First-principles data

crystal  symmetry  case  theory  remark  result
nickel silicide Ni<sub>2</sub>Si<sub>3</sub>  P-3m1  on the lattice of Pt2Si3  DFT (PBE)  -  mean NN distance 2.480 angstrom; average of the 7 shortest interatomic distances from the Ni site 2.539 angstrom
aluminium nitride  -  +3.6% uniaxial strain along [11-20], other dimensions held  DFT (PBE)  -  mean NN distance 1.919 angstrom; shortest N–X distance (X in the first shell) 1.919 angstrom; longest N–neighbour distance in the first coordination sphere 1.934 angstrom
strontium niobium oxide SrNbO<sub>3</sub>  Imma  on the lattice of SrZrO3  DFT (PBE)  -  mean NN distance 2.225 angstrom; average of the 6 shortest interatomic distances from the Nb site 2.072 angstrom
titanium disulphide  -  two-dimensional structure, on the lattice of SnS2  DFT (PBEsol)  -  mean NN distance 2.469 angstrom; geometric thickness (center to center of the outermost atoms) 2.583 angstrom; average of the 6 shortest interatomic distances from the Ti site 2.469 angstrom
tin bismuth indium telluride SnBiInTe<sub>4</sub>  -  two-dimensional structure, +0.75% biaxial strain in its plane  DFT (PBE)  -  mean NN distance 3.069 angstrom; geometric thickness (center to center of the outermost atoms) 10.89 angstrom; shortest In–X distance (X in the first shell) 2.926 angstrom; longest In–neighbour distance in the first coordination sphere 3.236 angstrom
BaZrO3  Cmcm  on the lattice of SrZrO3  DFT (PBEsol)  -  mean NN distance 2.190 angstrom; average distance from the Ba site to its first coordination shell 2.818 angstrom
FeCoPdNi  Pmmm  -3% uniaxial strain along [100], other dimensions held  DFT (PBEsol)  -  mean NN distance 2.488 angstrom; shortest Fe–X distance (X in the first shell) 2.488 angstrom; longest Fe–neighbour distance in the first coordination sphere 2.572 angstrom
half-Heusler TiPtSn  F-43m  +3% biaxial strain in the (001) plane, other dimensions held  DFT (PBEsol)  -  mean NN distance 2.718 angstrom; shortest Ti–X distance (X in the first shell) 2.718 angstrom; longest Ti–neighbour distance in the first coordination sphere 2.718 angstrom
L11 PtPd  R-3m  -3% biaxial strain in the (0001) plane, other dimensions held  DFT (PBEsol)  -  mean NN distance 2.664 angstrom; shortest Pt–X distance (X in the first shell) 2.664 angstrom; longest Pt–neighbour distance in the first coordination sphere 2.729 angstrom
Rh-Co-Cu-Al compound Rh<sub>2</sub>Co<sub>3</sub>Cu<sub>3</sub>Al<sub>8</sub>  Pmm2  +1.12% shear strain between [100] and [010]  DFT (PBEsol)  -  mean NN distance 2.483 angstrom; shortest Co–X distance (X in the first shell) 2.441 angstrom; longest Co–neighbour distance in the first coordination sphere 2.492 angstrom
cadmium metatantalate  C2/m  on the lattice of CdV2O6  DFT (PBEsol)  -  mean NN distance 1.883 angstrom; average of the 4 shortest interatomic distances from the Ta site 1.865 angstrom
W-Mo-Ru-Rh compound W<sub>2</sub>Mo<sub>2</sub>Ru<sub>3</sub>Rh  Pm  -3.6% uniaxial strain along [100], other dimensions held  DFT (r2SCAN)  -  mean NN distance 2.648 angstrom; shortest Mo–X distance (X in the first shell) 2.639 angstrom; longest Mo–neighbour distance in the first coordination sphere 2.762 angstrom
ruthenium molybdenum nitride RuMoN<sub>2</sub>  P-6m2  on the lattice of TiMoN2  DFT (PBE)  -  mean NN distance 2.126 angstrom; average of the 6 shortest interatomic distances from the Ru site 2.252 angstrom
barium sodium phosphide BaNaP<sub>6</sub>  Cm  +1.12% shear strain between [001] and [010]  DFT (r2SCAN)  -  mean NN distance 2.405 angstrom; shortest Ba–X distance (X in the first shell) 3.169 angstrom; longest Ba–neighbour distance in the first coordination sphere 4.166 angstrom
Mn-Co-Au compound Mn<sub>2</sub>CoAu  P4/mmm  +5.4% shear strain between [110] and [001]  DFT (PBEsol)  not the ground state  mean NN distance 2.492 angstrom; shortest Co–X distance (X in the first shell) 2.437 angstrom; longest Co–neighbour distance in the first coordination sphere 2.562 angstrom
Sc3InN4  R-3m  +1.5% uniaxial strain along [1-100], other dimensions held  DFT (PBE)  -  mean NN distance 2.273 angstrom; shortest In–X distance (X in the first shell) 2.333 angstrom; longest In–neighbour distance in the first coordination sphere 2.351 angstrom
SnCd<sub>2</sub>SiO<sub>6</sub>  R3  on the lattice of Mg2SnSiO6  DFT (r2SCAN)  -  mean NN distance 1.839 angstrom; average of the 6 shortest interatomic distances from the Cd site 2.202 angstrom
Sn3GeSi2N8  Pm  +1.6% biaxial strain in the (010) plane, other dimensions held  DFT (PBE)  -  mean NN distance 1.862 angstrom; shortest Si–X distance (X in the first shell) 1.744 angstrom; longest Si–neighbour distance in the first coordination sphere 1.855 angstrom
zinc tungsten oxide  P2/c  +2% uniaxial strain along [010], other dimensions held  DFT (PBE)  -  mean NN distance 1.895 angstrom; shortest Zn–X distance (X in the first shell) 2.075 angstrom; longest Zn–neighbour distance in the first coordination sphere 2.335 angstrom
GeGa<sub>2</sub>Te<sub>4</sub>  -  two-dimensional structure  DFT (PBEsol)  -  mean NN distance 2.769 angstrom; geometric thickness (center to center of the outermost atoms) 9.990 angstrom; unit-cell edge length a 4.013 angstrom; average of the 6 shortest interatomic distances from the Ga site 2.854 angstrom
tungsten tin oxide WSnO<sub>4</sub>  Pnna  +2% biaxial strain in the (100) plane, other dimensions held  DFT (PBEsol)  -  mean NN distance 1.917 angstrom; shortest Sn–X distance (X in the first shell) 2.208 angstrom; longest Sn–neighbour distance in the first coordination sphere 2.361 angstrom
NbHfCN  P3m1  on the lattice of TaNbCN  DFT (PBEsol)  -  mean NN distance 2.031 angstrom; average of the 4 shortest interatomic distances from the Hf site 2.091 angstrom
quartz (silicon(IV) oxide)  P3<sub>2</sub>21  +3% uniaxial strain along [1-100], other dimensions held  DFT (PBEsol)  -  mean NN distance 1.622 angstrom; shortest Si–X distance (X in the first shell) 1.620 angstrom; longest Si–neighbour distance in the first coordination sphere 1.626 angstrom
Pt<sub>4</sub>GeSi<sub>3</sub>  Cmc2<sub>1</sub>  +1% biaxial strain in the (001) plane, other dimensions held  DFT (r2SCAN)  -  mean NN distance 2.431 angstrom; shortest Pt–X distance (X in the first shell) 2.412 angstrom; longest Pt–neighbour distance in the first coordination sphere 3.078 angstrom
Pb<sub>2</sub>SSe  Pmn2<sub>1</sub>  on the lattice of Sn2SSe  rev-vdW-DF2  -  mean NN distance 2.845 angstrom; average of the 3 shortest interatomic distances from the Pb site 2.921 angstrom
BiSbSe<sub>2</sub>Te  -  two-dimensional structure, -1% biaxial strain in its plane  DFT (r2SCAN)  -  mean NN distance 2.897 angstrom; geometric thickness (center to center of the outermost atoms) 7.277 angstrom; shortest Sb–X distance (X in the first shell) 2.810 angstrom; longest Sb–neighbour distance in the first coordination sphere 3.155 angstrom
niobium molybdenum sulfide NbMoS<sub>4</sub>  P-6m2  +4.5% biaxial strain in the (0001) plane, other dimensions held  PBE+D3(BJ)  -  mean NN distance 2.470 angstrom; shortest S–X distance (X in the first shell) 2.456 angstrom; longest S–neighbour distance in the first coordination sphere 2.485 angstrom
Sc-Ta-Mn compound ScTaMn<sub>4</sub>  P-6m2  +2.4% biaxial strain in the (0001) plane, other dimensions held  DFT (PBEsol)  -  mean NN distance 2.526 angstrom; shortest Sc–X distance (X in the first shell) 2.818 angstrom; longest Sc–neighbour distance in the first coordination sphere 2.988 angstrom
AlGa<sub>3</sub>Sb<sub>2</sub>As<sub>2</sub>  Pmm2  +3% biaxial strain in the (100) plane, other dimensions held  DFT (r2SCAN)  -  mean NN distance 2.586 angstrom; shortest Al–X distance (X in the first shell) 2.523 angstrom; longest Al–neighbour distance in the first coordination sphere 2.696 angstrom
tungsten molybdenum sulfide W<sub>3</sub>MoS<sub>8</sub>  Imm2  +2.25% biaxial strain in the (010) plane, other dimensions held  PBE+D3(BJ)  -  mean NN distance 2.420 angstrom; shortest S–X distance (X in the first shell) 2.413 angstrom; longest S–neighbour distance in the first coordination sphere 2.425 angstrom
In-Ga-Bi compound InGaBi<sub>2</sub>  R3m  on the lattice of InGaSb2  DFT (LDA)  -  mean NN distance 2.664 angstrom; average of the 4 shortest interatomic distances from the Bi site 2.704 angstrom
MoTe2  -  sheet, +4.5% uniaxial strain in its plane, at right angles to a shortest lattice vector  DFT (LDA)  -  mean NN distance 2.689 angstrom; geometric thickness (center to center of the outermost atoms) 3.540 angstrom; shortest Mo–X distance (X in the first shell) 2.689 angstrom; longest Mo–neighbour distance in the first coordination sphere 2.721 angstrom; resulting in-plane strain in the transverse direction -0.839 %